compound & space group & functional & energy above hull [meV/atom] & cohesive energy [eV/atom] & density [g/cm³] & expt. \\
\hline
In2O3 & P63/mmc & DFT (r2SCAN) & 95 & 4.42 & 6.87 & In2O3 (Ia-3): cohesive energy = 4.49 eV per atom; In2O3 (bcc, Ia-3): density = 7.18 g/cm³ \\